Computed values

PBEsol run on MgAlIn2 (space group F222) finished: density of states N(E) averaged over approximately EF ± 0.4 eV = 0.409 states/eV per atom, frequency of the highest optical mode at Γ in the computed cell = 209.6 1/cm, E_mix (ref. MgIn3 and MgAl3, both I4/mmm) = 55.55 meV/atom
WC run on La6SnSiC2 (space group Fm-3m) finished: density of states N(E) averaged over approximately EF ± 0.4 eV = 0.577 states/eV per atom
HSE06 run on Ti5TaN6 (space group P-3m1) finished: density of states N(E) averaged over approximately EF ± 0.4 eV = 0.342 states/eV per atom
SCAN run on CdPt (space group P4/mmm) finished: density of states N(E) averaged over approximately EF ± 0.4 eV = 0.257 states/eV per atom
LDA run on HfZrNi4B4 (space group Cmmm) finished: density of states N(E) averaged over approximately EF ± 0.4 eV = 0.562 states/eV per atom
r²SCAN+D3(BJ) run on LaY3PSbBi2 (space group Pm) finished: density of states N(E) averaged over approximately EF ± 0.4 eV = 0.152 states/eV per atom, E_mix (ref. La4PSbBi2 and Y4PSbBi2, both P2/m) = 5.871 meV/atom
mBEEF run on In2B4As3Bi3 (space group P3m1), on the lattice of In2B4As3Sb3 finished: density of states N(E) averaged over approximately EF ± 0.4 eV = 0.044 states/eV per atom
r²SCAN+rVV10 run on NiCoS2 (space group P-4m2), under uniaxial strain of +1% in the [100] direction finished: density of states N(E) averaged over approximately EF ± 0.4 eV = 0.672 states/eV per atom, frequency of the highest optical mode at Γ in the computed cell = 343.9 1/cm, maximum local spin moment = 1.864 Bohr magnetons, strain-induced change in total energy = 0.652 meV/atom, uniaxial stress (tension positive) = 1.215 GPa
HSE06 run on Sc6Sn2SiTe3 (space group C2/m), P = 0.5 GPa finished: density of states N(E) averaged over approximately EF ± 0.4 eV = 0.165 states/eV per atom
rev-vdW-DF2 run on Pd6Au2Zn3Cd (space group I4mm) finished: density of states N(E) averaged over approximately EF ± 0.4 eV = 0.258 states/eV per atom
PBEsol run on TaNb3Pd8 (space group C2/m) finished: density of states N(E) averaged over approximately EF ± 0.4 eV = 0.622 states/eV per atom, Voigt–Reuss–Hill shear modulus = 89.00 GPa, E_VRH = 235.9 GPa, frequency of the highest optical mode at Γ in the computed cell = 229.7 1/cm, E_mix (ref. TaPd2 and NbPd2, both Immm) = -0.005 meV/atom, VRH Poisson's ratio = 0.325
PBEsol run on Ga2Al4N3As3 (space group Pmm2) finished: density of states N(E) averaged over approximately EF ± 0.4 eV = 0.075 states/eV per atom, Voigt–Reuss–Hill shear modulus = 55.99 GPa, E_VRH = 144.2 GPa, VRH Poisson's ratio = 0.288, empirically estimated Vickers hardness = 8.455 GPa, speed of sound (longitudinal, polycrystalline) = 6.431 km/s
HSE06 run on VMoSi4 (space group C2/m) finished: density of states N(E) averaged over approximately EF ± 0.4 eV = 0.274 states/eV per atom
HISS run on Ge5Pb3C6 (space group Cm) finished: density of states N(E) averaged over approximately EF ± 0.4 eV = 0.150 states/eV per atom
OFR2 run on In2Ga5N4As3 (space group Cm) finished: density of states N(E) averaged over approximately EF ± 0.4 eV = 0.074 states/eV per atom
r²SCAN+rVV10 run on L12 Ni3Ga finished: density of states N(E) averaged over approximately EF ± 0.4 eV = 0.651 states/eV per atom, DOS spin polarization near EF = -51.05 %, maximum local spin moment = 0.355 Bohr magnetons
LAK run on GaInNAs (space group Pmn2_1) finished: density of states N(E) averaged over approximately EF ± 0.4 eV = 0.019 states/eV per atom
HSE06 run on MgZr2N (space group C2/m) (remark: doubtful) finished: density of states N(E) averaged over approximately EF ± 0.4 eV = 0.434 states/eV per atom
SOGGA11 run on W4SSe7 (space group P3m1) finished: density of states N(E) averaged over approximately EF ± 0.4 eV = 0.477 states/eV per atom
LDA run on Ba2Pd2Si3Ge3 (space group C2) finished: density of states N(E) averaged over approximately EF ± 0.4 eV = 0.346 states/eV per atom
HSE06 run on Sn8GeSi (space group I-4) finished: density of states N(E) averaged over approximately EF ± 0.4 eV = 0.026 states/eV per atom, frequency of the highest optical mode at Γ in the computed cell = 330.9 1/cm, E_mix (ref. Ge9Si and Sn9Si, both I-4) = 10.33 meV/atom
r2SCAN run on LuSc3Zn2In2 (space group I4mm) finished: density of states N(E) averaged over approximately EF ± 0.4 eV = 0.603 states/eV per atom, frequency of the highest optical mode at Γ in the computed cell = 239.7 1/cm, E_mix (ref. Sc2ZnIn and Lu2ZnIn, both P4/mmm) = 3.447 meV/atom
PBEsol run on EuPdZnAl2 (space group Fmm2) finished: density of states N(E) averaged over approximately EF ± 0.4 eV = 1.676 states/eV per atom, DOS spin polarization near EF = 68.77 %, frequency of the highest optical mode at Γ in the computed cell = 328.3 1/cm, maximum local spin moment = 6.696 Bohr magnetons
MS-PBEl run on Ga (space group R-3m) finished: density of states N(E) averaged over approximately EF ± 0.4 eV = 0.281 states/eV per atom